According to DFT-HSE06, Zn on the Cu site in CuPt6Hf (P4/mmm, tetragonal) (sublattice concentration 1/4) has a density of states within about 0.4 eV of the Fermi level of 0.588 states/eV per atom.